First-principles data

rhombohedral PdFeSe₄ in R3̄ | DFT (PBEsol) | volume: 17.3 Å³ per atom
tetragonal ordered Cd₀.₅Hg₀.₅Se in P4/mmm, at 1 GPa | DFT (PBEsol) | volume: 22.4 Å³ per atom
RuIrO4 in Pmn21, +2.4% biaxial strain in the (001) plane, other dimensions held | PBEsol+DMFT | largest lasting moment of a d shell in the paramagnet: 0.509 μB | largest instantaneous moment of a d shell: 1.569 μB | mass enhancement of the quasiparticles: 1.285
tetragonal Zn₃Pt₄Ag in I4/mmm | MACE-MPA-0 (machine-learned potential) | elastic constant C44: 64.41 GPa | Poisson's ratio (Hill average): 0.340 | longitudinal speed of sound in a polycrystal: 3.976 km/s | transverse speed of sound in a polycrystal: 1.957 km/s | elastic Debye temperature: 264.5 K
orthorhombic MgIn₂SiSn₂ in Ibam, on the lattice of MgIn2GaSn2 | DFT-LDA | density of states within about 0.4 eV of the Fermi level: 0.385 states/eV per atom
Cs2RbAgF6 in Fm-3m | DFT (PBEsol) (remark: doubtful: the cell is unstable against strain in DFT) | elastic constant C11: 1.95 GPa | elastic constant C12: 48.68 GPa | elastic constant C44: 5.00 GPa
tetragonal AuCrZr₂ in P4/mmm, on the lattice of Zr2MoAu | PBEsol+DMFT | calculated band gap: 0.00 eV
W3MoSe4Te4 in Pm, +1.5% biaxial strain in the (001) plane | r2SCAN+D3(BJ) | volume: 24.4 Å³ per atom
cubic Pd₇Co in Fm3̄m | HSE12 (remark: doubtful) | net moment: 0.61 μB per atom
monoclinic GaScY₆N₈ in P2/m | PET-OMAD-S (machine-learned potential) | energy of formation: -1.63 eV per atom
hexagonal SrO in P6₃/mmc, +1% biaxial strain in the (11-20) plane | SCAN | calculated band gap: 3.48 eV [expt.: unstrained SrO (phase not stated): band gap = 5.7 eV (indirect, approximate)]
MoCd6 in Fm-3m | DFT-LDA | volume: 20.0 Å³ per atom
rhombohedral SrCs₂Se₂O₈ in R3̄m | r2SCAN meta-GGA | energy of formation: -1.71 eV per atom
fergusonite NbLuO₄ in C2/c, -2% uniaxial strain along [010] | DFT (PBEsol) | calculated band gap: 3.57 eV
trigonal Sc₆C in P3̄1m | MS0 | density of states within about 0.2 eV of the Fermi level: 1.540 states/eV per atom
trigonal SiSb₄Te₇ in P3̄m1, +1.2% biaxial strain in the (0001) plane | HSE12s | calculated band gap: 0.40 eV